r2SCAN+rVV10 run on amorphous SiO2 with 4.1 OH per nm², band of the Mo-Cl stretch of Cl bonded to Mo (mixed with the skeletal bend at Mo bonded to three Cl and two O; one mode per cell) at the reacting site after the step O-H* + O-MoCl4* → (O)2MoCl3* + HCl (earlier: MoCl5 binds at O-H and loses Cl as HCl), 1.5 nm² cell (remark: one small patch, and a learned potential made the glass; the product may have lower forms; less sure, as it couples to atoms that were held) finished: relative weight of the specified vibration in the band = 72 %